IrGa4Al (I4/mcm, tetragonal) by AM05 -> D(E) averaged from about 0.4 eV below to about 0.4 eV above E_F 0.357 states/eV per atom
ordered PbS0.5Se0.5 (P4/nmm, tetragonal), (110) face, 12.3 Å film by DFT-PBEsol -> electron affinity (EA) 3.37 eV
CsMgBr3 (P63/mmc, hexagonal), (10-10) face, 19.6 Å film by PBEsol+D3(BJ) -> electron affinity (EA) 1.22 eV
Sc8Bi3SbS4 (Fmm2, orthorhombic) by vdW-DF3-opt2 -> volume per atom 21.9 A^3/atom